Calculated properties

At the SG4 level, Ni5ZrSc4 [No. 123] shows a density of states within about 0.2 eV of the Fermi energy of 0.812 states/eV per atom. According to rVV10, Sn4Pt [No. 68] (+1% uniaxial strain along [100], other dimensions held) has a density of states within about 0.2 eV of the Fermi energy of 0.325 states/eV per atom. At the SCAN+rVV10 level, indium(III) antimonide [No. 194] shows a density of states within about 0.2 eV of the Fermi energy of 0.480 states/eV per atom and a mean magnitude of the group velocity on the Fermi surface of 8.536 10⁵ m/s. At the r2SCAN+SOC level, Nb4Ta3Mo2 [P-3m1] (at 8 GPa) (remark: doubtful) shows a density of states within about 0.2 eV of the Fermi energy of 0.944 states/eV per atom. According to DFT-PBEsol, AgNi7 [No. 225] (on the lattice of Cu7Ag) has a density of states within about 0.2 eV of the Fermi energy of 1.645 states/eV per atom, a spin polarisation near the Fermi level of -78.67 % and a maximum atom-resolved spin moment of 0.654 μB. At the DFT-HSE06 level, ZnAg2Pt6 [No. 69] (+1.2% biaxial strain in the (001) plane) shows a density of states within about 0.2 eV of the Fermi energy of 0.542 states/eV per atom, an E_strained − E_unstrained of 3.573 meV per atom and a mean biaxial stress (tension positive) of 2.841 GPa. According to DFT-PBEsol, Cu3Sr2O5 [No. 65] (+1.6% uniaxial strain along [100]) has a density of states within about 0.2 eV of the Fermi energy of 0.320 states/eV per atom, an E_strained − E_unstrained of 1.845 meV per atom and a tension-positive uniaxial stress of 2.914 GPa. According to DFT-HSE06, MnNi7 [Fm-3m] (at 4 GPa) has a density of states within about 0.2 eV of the Fermi energy of 0.341 states/eV per atom, a spin polarisation near the Fermi level of -27.64 % and a maximum atom-resolved spin moment of 3.887 μB.